[HSE06 hybrid DFT] ScAlTeO₆ [P-31c, No. 163], N_O: ε(3+/2+) − Ev = 0.89 eV, Ec − ε(3+/2+) = 4.41 eV, acceptor ionization energy (0/-) = 2.88 eV, Ec − ε(0/-) = 2.41 eV
[r2SCAN meta-GGA] FeCo6Al5 [Cmmm], (021) surface, ending in Al over Co, Al, Co, Al, Co and Fe: work function = 4.35 eV
[r2SCAN meta-GGA] HfNiCuIn (100) [F-43m, No. 216], terminated by half a plane of NiCu, with HfIn beneath: Ni surface-atom displacement along the outward normal, referenced to the slab center = -0.29 Å, Cu surface-atom displacement along the outward normal, referenced to the slab center = -0.13 Å
[r²SCAN+U] CaₓY₁₋ₓVO₃ (x = 0.625) [Pnma, No. 62], random mixed crystal: average magnitude of the local V spin moment (atomic spheres) = 1.07 μ_B
[r²SCAN with HSE06 band edges] MgZnSeS [P3m1, No. 156], Li_Mg (remark: further charges may be stable): acceptor ionization energy (0/-) = 0.86 eV, Ec − ε(0/-) = 2.00 eV
[r2SCAN meta-GGA] CaₓSr₁₋ₓSiO₃ (x = 0.5) [P-1, No. 2], random mixed crystal: average Ca–O nearest-neighbor distance = 2.48 Å, average Sr–O nearest-neighbor distance = 2.57 Å
[HSE06 hybrid DFT] TiO2, Ag migration by the interstitial mechanism, anatase, charge +1 (remark: this method missed its lab check): 3D migration barrier = 0.83 eV
[r²SCAN+rVV10] dilithium naphthalenedicarboxylate (102) [P2₁/c, No. 14], terminated by 2 H, with O beneath, from the bulk band edges: ionization potential (IP) = 5.90 eV
[r²SCAN+rVV10 with HSE06 band edges] RhTe6I3 [R-3c], F on I's site: ε(0/2-) − Ev = 1.41 eV, Ec − ε(0/2-) = 0.02 eV
[r2SCAN meta-GGA] melilite-type Sr₂ZnGe₂OS₆, Ge–Zn antisite pair, charge: 0: ΔE for site exchange of a nearby atom pair = 1.65 eV
[r²SCAN with HSE06 band edges] Cd₂SnSiP₄ [I-4, No. 82], Al_Si, growth conditions giving the lowest defect formation energy: defect formation energy at the valence band maximum (q = +1) = 0.76 eV, defect formation energy at the valence band maximum (q = 0) = 1.14 eV, defect formation energy at the valence band maximum (q = -1) = 1.18 eV
[r2SCAN meta-GGA] InₓSc₁₋ₓTaO₄ (x = 0.35) [P2/c, No. 13], random mixed crystal: ΔH_mix = 2.2 meV atom⁻¹, enthalpic interaction parameter = 0.058 eV per shared site, calculated density = 7.37 g/cm3, relative volume of mixing ΔV_mix/V_Vegard = 0.0 %
[r²SCAN+rVV10 with HSE06 band edges] YPSe₃S [P-1, No. 2], Sᵢ (remark: further charges may be stable): 0–0 transition energy for electron capture starting from charge state +2 = 1.91 eV, reorganization energy for electron capture by the q = +2 defect = 0.65 eV, average phonon energy for electron capture in charge state +2 = 22 meV, lower bound on the HR factor for electron capture at charge +2 = 29.4, configuration-coordinate crossing-point barrier for electron capture by the +2 charge state = 0.60 eV, PL peak position for radiative electron capture by the +2 charge state = 1.25 eV
[r2SCAN meta-GGA] monoclinic hafnium oxide, S_O–Mg_Hf complex: metastable ε(3+/2+) − Ev = -0.04 eV, metastable ε(2+/+) − Ev = 2.45 eV, metastable ε(+/0) − Ev = 0.98 eV, metastable acceptor ionization energy (0/-) = 2.17 eV, metastable ε(-/2-) − Ev = 1.38 eV
[HSE06 hybrid DFT] ordered Hf₀.₅Zr₀.₅O₂ [Pc, No. 7], Al_Hf, atomically ordered alloy: acceptor ionization energy (0/-) = 1.04 eV, Ec − ε(0/-) = 4.54 eV
[r2SCAN meta-GGA] YCrS₃ (100) [Pnma, No. 62], terminated by 2 S, with Y beneath: ESS − EV (filled surface states) = 0.51 eV, average surface stress (fxx + fyy)/2 (positive in tension) = 0.5 N/m